DFT results

MnFeSi (P-62m), Al<sub>Fe</sub>, 11.1% Al substitution
functional: PBEsol+DMFT
max. long-lived d moment (PM state): 2.828 μ_B
max. instantaneous d moment: 3.138 μ_B